First-principles data

the aqueous cleavage of the Si-H bond in SiH$_2$(SiH$_3$)-H (Si cluster model) by HF with H$_3$O⁺ (with 3 extra waters treated explicitly, 1 mol L⁻¹ preassembled etchant, direct pathway involving no adduct) was studied in ωB97M-V/SMD//B3LYP-D4 (remark: this method missed its lab check), where its electronic energy of the reactant complex relative to the separated reactants equals -15.5 kJ/mol, its electronic energy of the transition state relative to the separated reactants (Si-F forms, Si-H breaks and 3 H transfers) equals 45.8 kJ/mol and its electronic energy of the product complex relative to the separated reactants equals -77.6 kJ/mol.
Within ωB97M-V/SMD//B3LYP-D4, the aqueous cleavage of the Si-O bond of SiF3-OAl(OH)3⁻ (a cluster model of a silicate of Al) by HF (3 further explicit waters, etchant at 1 mol/L, associative path) (remark: this method missed its lab check; includes the metal's uptake of water; the metal may hold too few waters; forms with a further bridge, which can be much lower, were left out) is found to have an electronic energy of the reactant complex relative to the separated reactants of -54.9 kJ/mol, an electronic energy of the first transition state relative to the separated reactants (Si-F forms) of -51.3 kJ/mol, an electronic energy of the first intermediate relative to the separated reactants (adduct) of -88.3 kJ/mol, an electronic energy of the second transition state relative to the separated reactants (2 H transfers) of -57.9 kJ/mol, an electronic energy of the second intermediate relative to the separated reactants (adduct) of -73.9 kJ/mol and an electronic energy of the third transition state relative to the separated reactants (Si-O forms) of -59.8 kJ/mol.
the aqueous cleavage of the Si-N bond of Si(OH)2F-NHSiH3 (a cluster model of silicon nitride) by OH⁻ with N(CH3)4⁺ (3 further explicit waters, etchant at 1 mol/L, its parts already together, associative path) was studied in ωB97M-V/SMD//B3LYP-D4 (remark: this method missed its lab check), where its electronic energy of the reactant complex relative to the separated reactants equals -98.8 kJ/mol, its electronic energy of the first transition state relative to the separated reactants (Si-O forms and 2 H transfers) equals -53.6 kJ/mol, its electronic energy of the first intermediate relative to the separated reactants (adduct) equals -105.1 kJ/mol, its electronic energy of the second transition state relative to the separated reactants (H transfer) equals -65.7 kJ/mol, its electronic energy of the second intermediate relative to the separated reactants (adduct) equals -78.6 kJ/mol and its electronic energy of the third transition state relative to the separated reactants (H transfer) equals -72.8 kJ/mol.
Si-O bond breaking by H2O, with assistance from H$_3$PO$_4$, in the water-solvated Si(OSiH$_3$)$_2$Cl-OSiH$_3$ cluster model of SiO$_2$ (3 extra explicit H2O, [etchant] = 1 M, associative pathway) was studied in ωB97M-V/SMD//B3LYP-D4 (remark: this method missed its lab check), where its electronic energy of the reactant complex relative to the separated reactants equals -43.2 kJ/mol, its electronic energy of the second intermediate relative to the separated reactants (adduct) equals -23.5 kJ/mol and its electronic energy of the third transition state relative to the separated reactants (Si-O breaks) equals -12.1 kJ/mol.
the aqueous oxidation of the Si-Si bond of SiH(OH)-SiH2 in the ring SiH(OH)(SiH2)5 (a cluster model of amorphous silicon) by HO2⁻ (3 further explicit waters, etchant at 1 mol/L, multistep oxidation) was studied in ωB97M-V/SMD//B3LYP-D4 (remark: this method missed its lab check), where its electronic energy of the reactant complex relative to the separated reactants equals -75.7 kJ/mol, its electronic energy of the first transition state relative to the separated reactants (Si-O forms) equals -45.0 kJ/mol, its electronic energy of the intermediate relative to the separated reactants (adduct) equals -69.7 kJ/mol, its electronic energy of the second transition state relative to the separated reactants (Si-O forms, Si-Si breaks, O-O breaks and H transfer) equals -48.8 kJ/mol and its electronic energy of the product complex relative to the separated reactants equals -591.9 kJ/mol.
the aqueous oxidation of the Si-Si bond of SiF-Si at a corner of a ten-atom cage cut from silicon and capped with H, as on a (111) face (a cluster model of silicon) by ClO⁻ (3 further explicit waters, etchant at 1 mol/L, multistep oxidation) was studied in ωB97M-V/SMD//B3LYP-D4 (remark: this method missed its lab check), where its electronic energy of the reactant complex relative to the separated reactants equals -40.3 kJ/mol, its electronic energy of the intermediate relative to the separated reactants (adduct) equals -48.9 kJ/mol, its electronic energy of the second transition state relative to the separated reactants (Si-O forms, Si-Si breaks and O-Cl breaks) equals -40.4 kJ/mol and its electronic energy of the product complex relative to the separated reactants equals -521.0 kJ/mol.
the oxidation of Si(OH)$_3$-Si(SiH$_3$)$_2$GeH$_3$ (a cluster analogue of SiGe) at its Si-Si linkage by H$_2$O$_2$ in aqueous media (3 additional explicit water molecules, 1 M etchant, stepwise oxidation) was studied in ωB97M-V/SMD//B3LYP-D4 (remark: this method missed its lab check), where its electronic energy of the reactant complex relative to the separated reactants equals -51.6 kJ/mol, its electronic energy of the first transition state relative to the separated reactants (Si-O forms and H transfer) equals 9.4 kJ/mol, its electronic energy of the intermediate relative to the separated reactants (adduct) equals 1.9 kJ/mol, its electronic energy of the second transition state relative to the separated reactants (Si-O forms, Si-Si breaks, O-O breaks and H transfer) equals 38.8 kJ/mol and its electronic energy of the product complex relative to the separated reactants equals -565.8 kJ/mol.
the solution-phase Si-Si bond oxidation of Si(OH)$_3$-SiH$_2$F (Si cluster model, oxidizer: H$_2$O$_2$, solvent: water) (3 additional explicit water molecules, 1 M etchant, stepwise oxidation) was studied in ωB97M-V/SMD//B3LYP-D4 (remark: this method missed its lab check), where its electronic energy of the reactant complex relative to the separated reactants equals -53.3 kJ/mol, its electronic energy of the first transition state relative to the separated reactants (Si-O forms and H transfer) equals -28.2 kJ/mol, its electronic energy of the intermediate relative to the separated reactants (with the bond whole) equals -28.5 kJ/mol, its electronic energy of the second transition state relative to the separated reactants (2 Si-O bonds form, Si-Si breaks, O-O breaks and H transfer) equals 14.1 kJ/mol and its electronic energy of the product complex relative to the separated reactants equals -635.5 kJ/mol.
Within ωB97M-V/SMD//B3LYP-D4, aqueous-phase OH⁻ attack cleaving the Hf–N linkage of the HfF$_3$-NHHf(OH)$_3$ cluster representing an oxidized hafnium nitride surface (with 3 extra water molecules treated explicitly, 1 mol L⁻¹ etchant, via hydrolysis) (remark: this method missed its lab check; includes the metal's uptake of water; the metal may hold too few waters; forms with a further bridge, which can be much lower, were left out) is found to have an electronic energy of the reactant complex relative to the separated reactants of -345.6 kJ/mol, an electronic energy of the transition state relative to the separated reactants (Hf-N breaks) of -268.3 kJ/mol and an electronic energy of the product complex relative to the separated reactants of -363.0 kJ/mol.
the aqueous cleavage of the Sn-O bond of Sn(OH)F2-OSn(OH)3 (a cluster model of SnO2) by HF2⁻ (3 further explicit waters, etchant at 1 mol/L, a path on which the metal first binds the new group) was studied in ωB97M-V/SMD//B3LYP-D4 (remark: this method missed its lab check; includes the metal's uptake of water; the metal may hold too few waters; forms with a further bridge, which can be much lower, were left out), where its electronic energy of the reactant complex relative to the separated reactants equals -214.2 kJ/mol, its electronic energy of the first transition state relative to the separated reactants (Sn-F forms and H transfer) equals -174.9 kJ/mol, its electronic energy of the first intermediate relative to the separated reactants (with the bond whole and a new group other than water on the metal) equals -253.1 kJ/mol, its electronic energy of the second transition state relative to the separated reactants (Sn-F forms, Sn-O breaks and H transfer) equals -200.0 kJ/mol, its electronic energy of the second intermediate relative to the separated reactants (with the bond whole and a new group other than water on the metal) equals -285.2 kJ/mol and its electronic energy of the third transition state relative to the separated reactants (Sn-O forms and Sn-O breaks) equals -207.8 kJ/mol.
the cleavage of the Ge-H bond of Ge(GeH$_3$)$_3$-H (a cluster model of germanium) by OH⁻ with N(CH$_3$)$_4$⁺ in aqueous solution (with 3 extra waters treated explicitly, 1 mol L⁻¹ preassembled etchant, direct pathway involving no adduct) was studied in ωB97M-V/SMD//B3LYP-D4 (remark: this method missed its lab check), where its electronic energy of the reactant complex relative to the separated reactants equals -35.1 kJ/mol, its electronic energy of the intermediate relative to the separated reactants (with the bond broken and a new group on the center) equals 52.2 kJ/mol, its electronic energy of the second transition state relative to the separated reactants (H transfer) equals 61.9 kJ/mol and its electronic energy of the product complex relative to the separated reactants equals -18.7 kJ/mol.
H$_2$F$_3$⁻-induced Si–O bond scission in Si(CH$_3$)$_2$(OH)–OSiH$_3$ (low-k OSG cluster model) in aqueous solution (3 extra explicit H2O, [etchant] = 1 M, associative pathway) was studied in ωB97M-V/SMD//B3LYP-D4 (remark: this method missed its lab check), where its electronic energy of the reactant complex relative to the separated reactants equals -34.9 kJ/mol, its electronic energy of the first transition state relative to the separated reactants (Si-F forms) equals 6.9 kJ/mol, its electronic energy of the intermediate relative to the separated reactants (adduct) equals -5.3 kJ/mol, its electronic energy of the second transition state relative to the separated reactants (Si-O breaks and H transfer) equals 18.8 kJ/mol and its electronic energy of the product complex relative to the separated reactants equals -44.1 kJ/mol.
Within ωB97M-V/SMD//B3LYP-D4, the aqueous cleavage of the Si-Si bond of SiH-Si at a corner of a ten-atom cage cut from silicon and capped with H, as on a (111) face (a cluster model of silicon) by F⁻ with NH4⁺ (with 3 extra waters treated explicitly, 1 mol L⁻¹ preassembled etchant, direct pathway involving no adduct) (remark: this method missed its lab check) is found to have an electronic energy of the reactant complex relative to the separated reactants of -28.7 kJ/mol, an electronic energy of the intermediate relative to the separated reactants (with the bond broken and a new group on the center) of 33.3 kJ/mol, an electronic energy of the second transition state relative to the separated reactants (Si-O forms and H transfer) of 59.4 kJ/mol and an electronic energy of the product complex relative to the separated reactants of -56.4 kJ/mol.
Within ωB97M-V/SMD//B3LYP-D4, aqueous-phase Si–N bond scission by F⁻/NH$_4$⁺ in the SiN_x model cluster SiH(OH)$_2$-NHSiH$_3$ (with 3 extra water molecules treated explicitly, 1 mol L⁻¹ preassembled etchant, via an associative pathway) (remark: this method missed its lab check) is found to have an electronic energy of the reactant complex relative to the separated reactants of -53.8 kJ/mol, an electronic energy of the first transition state relative to the separated reactants (Si-F forms) of -35.8 kJ/mol, an electronic energy of the first intermediate relative to the separated reactants (adduct) of -50.0 kJ/mol, an electronic energy of the second transition state relative to the separated reactants (H transfer) of -8.8 kJ/mol, an electronic energy of the second intermediate relative to the separated reactants (adduct) of -51.1 kJ/mol and an electronic energy of the third transition state relative to the separated reactants (Si-N breaks and H transfer) of -38.7 kJ/mol.
the oxidation of the Si-Si bond of Si(OH)F-Si by H$_2$O$_2$ with F⁻ in water, on an edge of a ten-atom silicon cage capped with H as on a (100) face (cluster model) (multi-step oxidation pathway, 3 extra explicit waters, 1 mol L⁻¹ pre-associated etchant) was studied in ωB97M-V/SMD//B3LYP-D4 (remark: this method missed its lab check), where its electronic energy of the reactant complex relative to the separated reactants equals -46.6 kJ/mol, its electronic energy of the first transition state relative to the separated reactants (Si-O forms and 2 H transfers) equals -26.2 kJ/mol, its electronic energy of the intermediate relative to the separated reactants (adduct) equals -43.5 kJ/mol, its electronic energy of the second transition state relative to the separated reactants (Si-O forms, Si-Si breaks, O-O breaks and 3 H transfers) equals -13.9 kJ/mol and its electronic energy of the product complex relative to the separated reactants equals -569.8 kJ/mol.
Within ωB97M-V/SMD//B3LYP-D4, water attack on cluster-modeled InAs (In(OH)$_2$(H$_2$O)-AsH$_2$) with In-As bond rupture in aqueous solution (hydrolytic cleavage in neat water with 6 additional explicit waters) (remark: this method missed its lab check; includes the metal's uptake of water; the metal may hold too few waters) is found to have an electronic energy of the reactant complex relative to the separated reactants of -83.2 kJ/mol, an electronic energy of the first transition state relative to the separated reactants (2 H transfers) of 32.0 kJ/mol, an electronic energy of the intermediate relative to the separated reactants (with the bond whole and no new group other than water on the metal) of -28.3 kJ/mol, an electronic energy of the second transition state relative to the separated reactants (In-As breaks) of -23.7 kJ/mol and an electronic energy of the product complex relative to the separated reactants of -33.4 kJ/mol.
Within ωB97M-V/SMD//B3LYP-D4, the rupture of the Si–N linkage of Si(NH$_2$)$_2$(OH)–NHSiH$_3$ (a molecular model of silicon nitride) on reaction with the F⁻ ion in water (6 extra explicit H2O, [etchant] = 1 M, associative pathway) (remark: this method missed its lab check) is found to have an electronic energy of the reactant complex relative to the separated reactants of -56.8 kJ/mol, an electronic energy of the first transition state relative to the separated reactants (Si-F forms) of -28.3 kJ/mol, an electronic energy of the first intermediate relative to the separated reactants (adduct) of -46.8 kJ/mol, an electronic energy of the second transition state relative to the separated reactants (H transfer) of -2.6 kJ/mol, an electronic energy of the second intermediate relative to the separated reactants (adduct) of -21.2 kJ/mol and an electronic energy of the third transition state relative to the separated reactants (Si-N breaks and H transfer) of -8.0 kJ/mol.
the Si–H bond of SiH$_2$(GeH$_3$)–H, a SiGe cluster model, cleaved by OH⁻ with N(CH$_3$)$_4$⁺ in water (with 3 extra water molecules treated explicitly, 1 mol L⁻¹ preassembled etchant, via an associative pathway) was studied in ωB97M-V/SMD//B3LYP-D4 (remark: this method missed its lab check), where its electronic energy of the reactant complex relative to the separated reactants equals -22.9 kJ/mol, its electronic energy of the first transition state relative to the separated reactants (Si-O forms) equals -17.2 kJ/mol, its electronic energy of the first intermediate relative to the separated reactants (adduct) equals -40.9 kJ/mol, its electronic energy of the second transition state relative to the separated reactants (Si-H breaks) equals 17.4 kJ/mol, its electronic energy of the second intermediate relative to the separated reactants (with the bond broken and a new group on the center) equals -4.4 kJ/mol and its electronic energy of the third transition state relative to the separated reactants (H transfer) equals 5.9 kJ/mol.
Within ωB97M-V/SMD//B3LYP-D4, the aqueous oxidation of the Si-Si bond of Si(NH2)3-SiH3 (a cluster model of silicon-rich nitride) by peracetic acid (3 additional explicit water molecules, 1 M etchant, stepwise oxidation) (remark: this method missed its lab check) is found to have an electronic energy of the reactant complex relative to the separated reactants of -47.1 kJ/mol, an electronic energy of the first transition state relative to the separated reactants (Si-O forms) of -33.0 kJ/mol, an electronic energy of the intermediate relative to the separated reactants (adduct) of -97.1 kJ/mol, an electronic energy of the second transition state relative to the separated reactants (2 Si-O bonds form, Si-Si breaks and O-O breaks) of -66.4 kJ/mol and an electronic energy of the product complex relative to the separated reactants of -694.0 kJ/mol.
Within ωB97M-V/SMD//B3LYP-D4, the aqueous cleavage of the Si-O bond of Si(CH3)2-O in the ring Si(CH3)2O(SiH2O)3 (a cluster model of a low-k organosilicate) by HF with H3O⁺ (with 3 extra waters treated explicitly, 1 mol L⁻¹ preassembled etchant, direct pathway involving no adduct) (remark: this method missed its lab check) is found to have an electronic energy of the reactant complex relative to the separated reactants of -38.4 kJ/mol, an electronic energy of the transition state relative to the separated reactants (Si-F forms, Si-O breaks and 3 H transfers) of 23.0 kJ/mol and an electronic energy of the product complex relative to the separated reactants of -53.9 kJ/mol.
Within ωB97M-V/SMD//B3LYP-D4, the cleavage of the Si–Ge bond by aqueous NH$_2$O⁻ in the Si(GeH$_3$)$_2$(OH)-GeH$_3$ cluster model of SiGe (3 extra explicit H2O, [etchant] = 1 M, associative pathway) (remark: this method missed its lab check) is found to have an electronic energy of the reactant complex relative to the separated reactants of -88.1 kJ/mol, an electronic energy of the first transition state relative to the separated reactants (Si-O forms and H transfer) of -52.8 kJ/mol, an electronic energy of the first intermediate relative to the separated reactants (adduct) of -79.1 kJ/mol, an electronic energy of the second intermediate relative to the separated reactants (with the bond broken and a new group on the center) of -78.3 kJ/mol, an electronic energy of the third transition state relative to the separated reactants (H transfer) of -58.8 kJ/mol and an electronic energy of the product complex relative to the separated reactants of -144.0 kJ/mol.
Mo–O bond cleavage in MoO$_2$(OH)-OMoO$_2$OH (a cluster model of MoO$_3$) by Cl⁻ in aqueous solution (3 added explicit waters, c(etchant) = 1 mol/L, via initial addition of the new group to the metal) was studied in ωB97M-V/SMD//B3LYP-D4 (remark: this method missed its lab check; includes the metal's uptake of water; the metal may hold too few waters; forms with a further bridge, which can be much lower, were left out), where its electronic energy of the reactant complex relative to the separated reactants equals -92.6 kJ/mol, its electronic energy of the first transition state relative to the separated reactants (Mo-Cl forms) equals -74.4 kJ/mol, its electronic energy of the intermediate relative to the separated reactants (with the bond whole and a new group other than water on the metal) equals -95.5 kJ/mol and its electronic energy of the product complex relative to the separated reactants equals -76.6 kJ/mol.